DFT results

La5Mn3N8 (space group P4/mmm, tetragonal) / r²SCAN / compression modulus 116 GPa
KP3I4 (space group P2_1/c, monoclinic) / r²SCAN+rVV10 / compression modulus 9 GPa
Be4Al5V3O16 (space group Pmn21) / r²SCAN+U / compression modulus 227 GPa
Mn4OsIr2Ga (space group I4/mmm, tetragonal) / r²SCAN / compression modulus 191 GPa
MnScTi4Se12 (space group P-31m, trigonal) / r²SCAN+rVV10 / compression modulus 40 GPa
Ru3Rh (space group P6_3/mmc, hexagonal) / PBEsol / compression modulus 330 GPa
Mg5Sn3Ge2P10 (space group I-4, tetragonal) / r²SCAN / compression modulus 66 GPa
LiScO2 (lithium scandate) (space group R-3m, rhombohedral) / r²SCAN / compression modulus 117 GPa
MgV4O5 (space group I4/m, tetragonal) / r²SCAN+U / compression modulus 181 GPa
Ti11CrGa6 (space group P-31m, trigonal) / r²SCAN / compression modulus 115 GPa
Li5Fe2N4 (space group I222) / r²SCAN / compression modulus 91 GPa
ScFeC (space group P4_2/mmc, tetragonal) / r²SCAN / compression modulus 129 GPa
CsInO2 (space group R-3m, rhombohedral) / r²SCAN / compression modulus 95 GPa
NiAl2O4 (nickel aluminate) (space group R-3m, rhombohedral) / r²SCAN+U+rVV10 / compression modulus 82 GPa
Ca2VO3 (space group P-3m1) / r²SCAN+U / compression modulus 137 GPa
Ag2SnTe3 (space group P-3m1) / r²SCAN+rVV10 / compression modulus 48 GPa